Calculated properties

AgHgSBr [Pmma, No. 51] / PBE / magnetic moment: 0.0 μB per atom
LuPtGe [Pnma, No. 62] / r2SCAN / magnetic moment: 0.0 μB per atom
K2NaFeO3 [Cmme, No. 67] / r2SCAN / magnetic moment: 0.0 μB per atom
Ag3Sb [P6_3/mmc, No. 194] / PBEsol / magnetic moment: 0.0 μB per atom
KYbLuF6 [P-6, No. 174] / r2SCAN / magnetic moment: 0.0 μB per atom
Mn2(SO4)3 [P-1] / r2SCAN+U / magnetic moment: 0.0 μB per atom
SbF3 [R-3, No. 148] / r2SCAN+D4 / magnetic moment: 0.0 μB per atom
KNaFe2Se4 [I-4, No. 82] / r2SCAN+rVV10 / magnetic moment: 0.0 μB per atom
ScTa3Rh4 [P4/mmm, No. 123] / PBE / magnetic moment: 0.0 μB per atom
Li6AsSeI [P63mc] / r2SCAN / magnetic moment: 0.0 μB per atom
NbNi8 [I4/mmm] / PBE / magnetic moment: 0.1 μB per atom
LaAuGa [I4_1md, No. 109] / r2SCAN / magnetic moment: 0.0 μB per atom
Li4SrP2 [R-3m, No. 166] / r2SCAN+rVV10 / magnetic moment: 0.0 μB per atom
K4Ge2Os2O11 [R-3m, No. 166] / r2SCAN / magnetic moment: 0.0 μB per atom
C14 ZrMn2 [P63/mmc] / BEEF-vdW (remark: the magnetic order is undecided) / magnetic moment: 0.5 μB per atom
Cu2GeTe3 [Cc, No. 9] / r2SCAN / magnetic moment: 0.0 μB per atom
SrBe4O5 [P1] / r2SCANh / magnetic moment: 0.0 μB per atom
Li4Al3F13 [P-43m, No. 215] / PBE / magnetic moment: 0.0 μB per atom
Sr3AsN [Pnma] / HSEsol / magnetic moment: 0.0 μB per atom
CsCrBr2Cl [Cc, No. 9] / r2SCAN+rVV10 / magnetic moment: 0.0 μB per atom
Rb3AgI4 [P-421c] / r2SCAN+rVV10 / magnetic moment: 0.0 μB per atom
K2TeO3 [P-3, No. 147] / r2SCAN / magnetic moment: 0.0 μB per atom
CrO3 [Ama2] / r2SCAN+rVV10 / magnetic moment: 0.0 μB per atom
CsMn2N2 [I4/mmm, No. 139] / r2SCAN / magnetic moment: 0.0 μB per atom